Simulation summary

## monoclinic TlIF$_4$ (C2/c)
r2SCAN results
field gradient Vzz (Tl): -3.12 ×10²¹ V/m²
field gradient's asymmetry (Tl): 0.46
field gradient Vzz (I): -222 ×10²¹ V/m²
field gradient's asymmetry (I): 0.01
quadrupole coupling size (I): 3701 MHz
highest NQR line (I): 1110 MHz

## cubic K$_6$YbI$_8$ (Fm$\bar{3}$m)
r2SCAN+rVV10 results
field gradient Vzz (K): 0.50 ×10²¹ V/m²
field gradient's asymmetry (K): 0.59
quadrupole coupling size (K): 0.730 MHz
highest NQR line (K): 0.386 MHz
field gradient Vzz (Yb): 0.00 ×10²¹ V/m²

## cubic TmNi4In (F-43m)
r2SCAN results
field gradient Vzz (Tm): 0.00 ×10²¹ V/m²
field gradient Vzz (Ni): -3.63 ×10²¹ V/m²
field gradient's asymmetry (Ni): 0.00
quadrupole coupling size (Ni): 14.2 MHz
highest NQR line (Ni): 7.11 MHz
field gradient Vzz (In): 0.00 ×10²¹ V/m²

## cubic Dy$_3$AlC (Pm$\bar{3}$m)
r2SCAN results
field gradient Vzz (Al): 0.00 ×10²¹ V/m²
field gradient Vzz (C): 0.00 ×10²¹ V/m²

## cubic Sr$_6$TaO$_8$ (Fm$\bar{3}$m)
r2SCAN results
field gradient Vzz (Sr): 7.86 ×10²¹ V/m²
field gradient's asymmetry (Sr): 0.38
quadrupole coupling size (Sr): 58.0 MHz
highest NQR line (Sr): 9.55 MHz
field gradient Vzz (Ta): 0.00 ×10²¹ V/m²

## orthorhombic Cs$_2$LiInAs$_2$ (Ibam)
r2SCAN+rVV10 results
field gradient Vzz (Cs): -1.89 ×10²¹ V/m²
field gradient's asymmetry (Cs): 0.85
quadrupole coupling size (Cs): 0.157 MHz
highest NQR line (Cs): 0.031 MHz
field gradient Vzz (Li): 0.093 ×10²¹ V/m²
field gradient's asymmetry (Li): 0.66

## Sc2Rh5B4 (Fmmm)
r2SCAN results
field gradient Vzz (Sc): -2.03 ×10²¹ V/m²
field gradient's asymmetry (Sc): 0.83
quadrupole coupling size (Sc): 10.8 MHz
highest NQR line (Sc): 2.14 MHz
field gradient Vzz (B): 0.93 ×10²¹ V/m²
field gradient's asymmetry (B): 0.89

## monoclinic Na$_2$ZrSn$_3$Se$_6$ (C2/m)
r2SCAN+rVV10 results
field gradient Vzz (Na): -0.22 ×10²¹ V/m²
field gradient's asymmetry (Na): 0.52
quadrupole coupling size (Na): 0.555 MHz
highest NQR line (Na): 0.290 MHz
field gradient Vzz (Zr): 5.13 ×10²¹ V/m²
field gradient's asymmetry (Zr): 0.15

## Hf3Ti2Al4 (C2/m)
r2SCAN results
field gradient Vzz (Ti): 2.65 ×10²¹ V/m²
field gradient's asymmetry (Ti): 0.62
quadrupole coupling size (Ti): 15.8 MHz
highest NQR line (Ti): 3.25 MHz

## LiTlUS3 (Cmcm)
r2SCAN results
field gradient Vzz (Li): -0.081 ×10²¹ V/m²
field gradient's asymmetry (Li): 0.56
quadrupole coupling size (Li): 0.078 MHz
highest NQR line (Li): 0.041 MHz
field gradient Vzz (Tl): -4.16 ×10²¹ V/m²
field gradient's asymmetry (Tl): 0.67

## monoclinic FeCo$_3$P$_4$ (Pm)
r2SCAN results
field gradient Vzz (Fe): 2.19 ×10²¹ V/m²
field gradient's asymmetry (Fe): 0.48

## VFe2Pd (P4/mmm)
r2SCAN results
field gradient Vzz (V): 1.19 ×10²¹ V/m²
field gradient's asymmetry (V): 0.00
quadrupole coupling size (V): 1.50 MHz
highest NQR line (V): 0.321 MHz
field gradient Vzz (Fe): 2.26 ×10²¹ V/m²
field gradient's asymmetry (Fe): 0.33